Calculated properties

F atom in an interstitial site of the asymmetric 70° (10 -6 -4 1)/(8 -6 -2 -9) GB in hcp Ru, site no. 72 of 79 in order of increasing energy from a machine-learning potential, 0.99 solutes per nm² by DFT (r2SCAN) (remark: it moved off that site as it relaxed) → shortest F-Ru distance 2.16 Å, Bader charge of the F solute -0.72 e, Voronoi volume of the F solute 11.6 Å³